{"formula": "Ta5Cr4Rh", "sg": "P4/mmm", "xc": "r²SCAN", "local magnetic moment on Rh [μ_B]": -0.04}
{"formula": "Nb3Rh3Pd2", "sg": "Pmmm", "xc": "r²SCAN", "theoretical E_gap [eV]": 0.00}
{"formula": "PdIr2S4", "sg": "Pnma", "xc": "r²SCAN shifted to the HSE06 gap", "real part of the refractive index for E ∥ a at 589 nm": 4.33, "n (E ∥ b, λ = 589 nm)": 4.33, "refractive index along the c axis at 589 nm": 4.65}
{"formula": "Rb2PuF7", "sg": "C2/c", "xc": "HSE", "theoretical E_gap [eV]": 3.24}
{"formula": "C12H11N3O3", "sg": "P-1", "xc": "HSE", "theoretical min. direct gap [eV]": 2.87, "theoretical Eg (with SOC) [eV]": 2.84}
{"formula": "C8H11NO3S2", "sg": "P-1", "xc": "r²SCAN+rVV10", "electric field gradient Vzz at N [×10²¹ V/m²]": -9.85, "(Vxx − Vyy)/Vzz at the N site": 0.90, "magnitude of the N quadrupole coupling constant [MHz]": 4.87, "N NQR frequency ν_NQR (highest line) [MHz]": 4.75}
{"formula": "KCuVBr5", "sg": "C2/c", "xc": "r²SCAN+U+rVV10", "electron effective mass along [010] [m_e]": 1.7, "electron effective mass along a direction 9° from [101] [m_e]": 3.5, "electron effective mass along a direction 16° from [10−1] [m_e]": 6.2}
{"formula": "BiCrGeO6", "sg": "P4_2nm", "xc": "r²SCAN+U", "volume [A^3/atom]": 10.9}
{"formula": "La3SbTe2", "sg": "C2/c", "xc": "r²SCAN+rVV10", "ħω_p [eV]": 4.05, "root mean square (RMS) electron velocity on the Fermi surface [×10⁵ m/s]": 6.41, "ρλ [×10⁻¹⁶ Ω m²]": 19.8, "lowest plasma frequency ωp [eV]": 3.89, "largest principal plasma frequency [eV]": 4.15, "ρλ along the most favorable axis [×10⁻¹⁶ Ω m²]": 19.0}
{"formula": "Mg4In3Al", "sg": "P4/mmm", "xc": "r²SCAN", "interband contribution to ε2 at 3 eV": 5.9, "interband contribution to ε2 at 5 eV": 0.88}
{"formula": "Pd6Zn2P", "sg": "P-62m", "xc": "r²SCAN", "L* value": 77, "colour parameter a*": 1, "color parameter b*": 3, "C* (CIELAB color)": 3}
{"formula": "hanawaltite (Hg7O3Cl2)", "xc": "r²SCAN", "density-of-states mass of conduction electrons [m_e]": 0.52, "300 K effective density of conduction-band states NC [per cm³]": 9.3e+18, "ΔE to next CB [eV]": 0.29, "hole effective mass mh* [m_e]": 1.3, "hole DOS effective mass [m_e]": 1.8, "NV (300 K) [per cm³]": 6e+19}
{"formula": "V2Rh5Pt5", "sg": "C2/m", "xc": "r²SCAN", "mean net atomic charge of V from Bader analysis [e]": 1.39, "mean net atomic charge of Rh from Bader analysis [e]": -0.07, "mean net atomic charge of Pt from Bader analysis [e]": -0.49}
{"formula": "AuGaBi3", "sg": "Ima2", "xc": "r²SCAN+rVV10", "L* value": 88, "colour parameter a*": 2, "color parameter b*": 4, "C* (CIELAB color)": 4}
{"formula": "Rb3Au3Sb2", "sg": "R-3m", "xc": "r²SCAN+rVV10", "me* (∥ ab) [m_e]": 0.23, "effective mass of electrons along the crystallographic c axis [m_e]": 1.4}
{"formula": "Tb2OS2", "sg": "P21/c", "xc": "r²SCAN", "elastic constant C46 [GPa]": -1.1}
{"formula": "SrCaPtAl", "sg": "R3m", "xc": "r²SCAN+rVV10", "average Bader volume per Sr atom [Å³]": 30.6, "average Bader volume per Ca atom [Å³]": 31.2, "average Bader volume per Pt atom [Å³]": 47.0, "average Bader volume per Al atom [Å³]": 16.1}
{"formula": "Li4PdGeO6", "sg": "C2", "xc": "r²SCAN", "E_hull [meV/atom]": 0.0, "E_coh [eV per atom]": 4.41, "density ρ [g/cc]": 4.81}
{"formula": "Y2RhGa", "sg": "P2_1/m", "xc": "r²SCAN", "K0 [GPa]": 80}
{"formula": "CsCO", "sg": "I4/mmm", "xc": "r²SCAN", "remark": "elastically unstable", "elastic constant C11 [GPa]": 44.2, "elastic constant C12 [GPa]": 29.5, "elastic constant C13 [GPa]": 10.9, "elastic constant C33 [GPa]": 76.7, "elastic constant C44 [GPa]": -4.1, "elastic constant C66 [GPa]": 23.5}
{"formula": "Ba2AgIn", "sg": "P4/mmm", "xc": "r²SCAN", "ħω_p [eV]": 3.38, "root mean square (RMS) electron velocity on the Fermi surface [×10⁵ m/s]": 4.65, "ρλ [×10⁻¹⁶ Ω m²]": 22.3, "lowest plasma frequency ωp [eV]": 2.02, "largest principal plasma frequency [eV]": 3.88, "ρλ along the most favorable axis [×10⁻¹⁶ Ω m²]": 17.1}
{"formula": "MoCrB2", "sg": "I-4m2", "xc": "r²SCAN", "modulus of rigidity (G) [GPa]": 219, "elastic modulus [GPa]": 518, "Poisson's coefficient ν": 0.19, "density ρ [g/cc]": 7.45, "bulk modulus B [GPa]": 274, "Ranganathan–Ostoja-Starzewski anisotropy index": 0.08}
{"formula": "SrAg3In", "sg": "Imma", "xc": "r²SCAN", "L* value": 90, "colour parameter a*": -3, "color parameter b*": 9, "C* (CIELAB color)": 9}
{"formula": "Eu3P3N7", "sg": "P2/c", "xc": "r²SCAN", "Js [T]": 1.42}
{"formula": "LiMo2O5(AsO4)", "sg": "Pmmn", "xc": "r²SCAN", "band-gap shift per unit pressure [meV/GPa]": 11.9, "theoretical band-gap deformation potential dE_g/d ln V [eV]": -0.67, "theoretical aV (lowest direct gap) [eV]": -0.20, "bulk modulus B [GPa]": 55.8}
{"formula": "La8IrCu2", "sg": "C2/m", "xc": "r²SCAN", "ΔEf [eV per atom]": -0.22}
{"formula": "MgIrSb", "sg": "Pnma", "xc": "r²SCAN", "volume-normalized absorption cross section of a small nanosphere in water (400–700 nm) [μm²/μm³]": 19, "volume-normalized absorption cross section of a small nanosphere in water (700–1350 nm) [μm²/μm³]": 7.2}
{"formula": "Ba5Bi2O2", "sg": "P4/mmm", "xc": "r²SCAN+rVV10", "in-plane (ab) hole effective mass [m_e]": 0.24, "c-axis hole effective mass [m_e]": 0.54}
{"formula": "Ni4Pt5", "sg": "P1", "xc": "r²SCAN", "ρλ figure of merit along the worst transport axis [×10⁻¹⁶ Ω m²]": 14.1, "degree of spin polarization of the current [%]": 41}
{"formula": "Mg3V5O4(BO3)4", "sg": "P1", "xc": "r²SCAN+U shifted to the HSE06 gap", "principal refractive index at 589 nm (42° from b)": 1.35, "refractive index at 30° from [001] at a wavelength of 589 nm": 1.96, "n (λ = 589 nm, E at 40° to a)": 1.98}
{"formula": "usovite-type Ba2CaCuCr2F14", "xc": "HSE", "theoretical min. direct gap [eV]": 4.49}
{"formula": "Zr2Ni", "sg": "C2/m", "xc": "r²SCAN", "electric field gradient Vzz at Ni [×10²¹ V/m²]": 6.43, "(Vxx − Vyy)/Vzz at the Ni site": 0.56, "magnitude of the Ni quadrupole coupling constant [MHz]": 25.2, "Ni NQR frequency ν_NQR (highest line) [MHz]": 13.2}